Task: estimate the r²SCAN ΔSCF on r²SCAN+rVV10 geometries result for a surface Hf atom (bonded to 6 O, and to O of the adsorbate; 1.8 Å below the adsorbate-free surface's top heavy atom) beside intact adsorbed H2O2 on (-111)-oriented monoclinic HfO2 after surface hydroxylation (2.3 × 10¹⁴ terminal and 2.3 × 10¹⁴ bridging OH groups/cm²) (adsorbate coverage of 0.76 per nm²) (remark: its lab check passed, but had no case like this; its calibration, in a metal, may not carry over; less sure for a transition metal in a compound).
Answer: Hf 4f7/2 XPS binding energy referred to the vacuum level of the surface before adsorption and calibrated to a single measured peak 21.44 eV